{"formula": "LaFI2", "sg": "P6_3/mmc, hexagonal", "xc": "rVV10", "volume [Å³ per atom]": 31}